Q: What does DFT (r2SCAN) give for orthorhombic nickel trialuminide (NiAl$_3$) in Pmmm?
A: The V/N is 13.7 Å^3/atom.